Simulation summary

Within harmonic transition-state theory on RPBE//rev-vdW-DF2, the reaction Sc(Cp)* + H* → Sc* + CpH* on Sc/Si-terminated ScSi(010) (axes c < a < b) (remark: the program warned about an electronic state; the saddle is only one stage's, and another may be higher; DFT didn't follow the whole path) is found to have a log10 of the forward rate constant in site⁻¹ s⁻¹ at 200 °C and unit coverages of -12.0, a log10 of the forward rate constant in site⁻¹ s⁻¹ at 300 °C and unit coverages of -7.7, a log10 of the forward rate constant in site⁻¹ s⁻¹ at 400 °C and unit coverages of -4.6 and a base-10 logarithm of the per-site reverse rate constant in s⁻¹ at 300 °C and unit coverages of 10.4.

Within harmonic transition-state theory on RPBE//rev-vdW-DF2, the reaction TiCpNCl2* → TiCpCl2* + N* on N/Ti-terminated TiN(100) (remark: DFT didn't follow the whole path) is found to have a log10 of the forward rate coefficient in s⁻¹ at 200 °C of -16.2, a log10 of the forward rate coefficient in s⁻¹ at 300 °C of -11.4, a log10 of the forward rate coefficient in s⁻¹ at 400 °C of -8.0 and a base-10 logarithm of the per-site reverse rate constant in s⁻¹ at 300 °C and unit coverages of 9.4.